## amorphous InGaZnO4 with a low mass density of 5.53 g cm⁻³, O atom (bonded to 1 In, 1 Ga and 1 Zn at 1.83 to 2.06 Å), undefected host, quenched structure no. 3
LAK on r2SCAN geometries results
remark: such values missed their lab check; a learned potential made the glass
¹⁷O QCC (C_Q): 5.02 MHz